Calculated properties

Compound  Symmetry  Theory  Result
Ta2RuSi2  C2/m  PBEsol  elastic-constant Debye temperature TD 413.9 K
Rb2CaZn2Se2S2  Cm  HSE06  elastic-constant Debye temperature TD 227.2 K
SrYAu2Zn2  C2/m  r2SCAN  elastic-constant Debye temperature TD 186.1 K
Rb2NiCl5  I4mm  PBEsol  elastic-constant Debye temperature TD 163.5 K
HgTlInPbBr4  Cm  PBEsol  elastic-constant Debye temperature TD 112.1 K; hole effective mass mh* harmonically averaged over directions 0.518 mₑ; frequency of the highest optical mode at Γ in the computed cell 129.4 1/cm
Y2VAsO8  I-4  r2SCAN  elastic-constant Debye temperature TD 542.1 K
TaTiCo4Al10  C2/m  SevenNet-0 (machine-learned potential)  elastic-constant Debye temperature TD 406.2 K
Ca2Ir2RuAu  C2/m  PBEsol  elastic-constant Debye temperature TD 289.8 K
Fr2AgAuCl6  I4/mmm  PBEsol  elastic-constant Debye temperature TD 138.6 K
V4O2H7F  P1  r2SCAN  elastic-constant Debye temperature TD 503.0 K
Ba5CaO6  C2/m  rigid-ion Morse (force field)  elastic-constant Debye temperature TD 290.2 K
Ag2Au6Al  Immm  EAM (force field)  elastic-constant Debye temperature TD 183.2 K
In3P2As  Pmm2  PET-OMat-S (machine-learned potential)  elastic-constant Debye temperature TD 270.3 K
LaCoPb2Si  Fmm2  PBEsol  elastic-constant Debye temperature TD 241.5 K
Ti2V3Al  Amm2  r2SCAN  elastic-constant Debye temperature TD 453.4 K
ZnAlSbTe  R3m  PBEsol  elastic-constant Debye temperature TD 249.6 K
Ti3Nb2Ru5  P2/m  PBEsol  elastic-constant Debye temperature TD 413.2 K
Sr2Ca2MgIn3  R3m  HSE06  elastic-constant Debye temperature TD 227.6 K
ZrFeP  Pnma  r2SCAN  elastic-constant Debye temperature TD 586.0 K
TiWB2  Pmc21  PBEsol  elastic-constant Debye temperature TD 725.5 K
Hf3ZrPd4Ge4  Pm  r2SCAN  elastic-constant Debye temperature TD 354.5 K
Nb3Ag2  Fmmm  r2SCAN  elastic-constant Debye temperature TD 320.8 K
Rb2PdSSe  Imm2  PBEsol  elastic-constant Debye temperature TD 199.8 K
RbKCl2F12  R-3  PET-MAD-S 1.6 (machine-learned potential)  elastic-constant Debye temperature TD 252.8 K